crystal; case; method; remark; result
one Br atom on free-standing graphene with a single C vacancy whose 3 rim atoms are replaced by N; -; transition-state theory on RPBE-D3(0) on r2SCAN+rVV10 geometries; "not checked against measurements; bonds of the sheet break open; the atom probably desorbs more easily than it passes; rough, by a factor of ten or more; no tunnelling"; "log10 of the rate of crossing the barrier through the sheet in s⁻¹ (from where it lands, 25 °C) -94.3; log10 of the rate of crossing the barrier through the sheet in s⁻¹ (from where it lands, 400 °C) -35.4"
one Cl atom on free-standing monolayer 1H-WSe2 with two Se vacancies, one in each face and as close as they can be; -; transition-state theory on rev-vdW-DF2 on r2SCAN+rVV10 geometries; "not checked against measurements; bonds of the sheet break open; rough, by a factor of ten or more; no tunnelling"; "log10 of the rate of crossing the barrier through the sheet in s⁻¹ (from where it lands, 25 °C) -40.5; log10 of the rate of crossing the barrier through the sheet in s⁻¹ (from where it lands, 400 °C) -10.9"
unsupported single-layer h-BN containing one B monovacancy (V_B) with a single S atom on it; -; transition-state theory on HSE06-D3(BJ) on r2SCAN+rVV10 geometries; "not checked against measurements; only between two bound sites, not for getting free; leaving the opening costs more; rough, by a factor of ten or more; no tunnelling"; "log10 of the rate of crossing the barrier through the sheet in s⁻¹ (from where it lands, 25 °C) -31.9; log10 of the rate of crossing the barrier through the sheet in s⁻¹ (from where it lands, 400 °C) -6.9"
one H atom on free-standing monolayer h-BN with a Stone-Wales defect; the relaxed defect's two sides differ, and one is called the upper; transition-state theory on r2SCAN+rVV10; "not checked against measurements; the atom heals the defect; the atom probably desorbs more easily than it passes; rough, by a factor of ten or more; no tunnelling"; "log10 of the rate of crossing the barrier through the sheet in s⁻¹ (from where it lands from above, 25 °C) -11.7; log10 of the prefactor for crossing the barrier through the sheet in s⁻¹ (from where it lands from above, 25 °C) 12.1; log10 of the rate of crossing the barrier through the sheet in s⁻¹ (from where it lands from above, 400 °C) 2.2; log10 of the prefactor for crossing the barrier through the sheet in s⁻¹ (from where it lands from above, 400 °C) 12.8"
one Cl atom on suspended monolayer hexagonal BN with a single B vacancy, its 3 rim atoms substituted with O; -; transition-state theory on rev-vdW-DF2 on r2SCAN+rVV10 geometries; "not checked against measurements; bonds of the sheet break open; the atom probably desorbs more easily than it passes; rough, by a factor of ten or more; no tunnelling"; "log10 of the rate of crossing the barrier through the sheet in s⁻¹ (from where it lands, 25 °C) -47.4; log10 of the rate of crossing the barrier through the sheet in s⁻¹ (from where it lands, 400 °C) -14.9"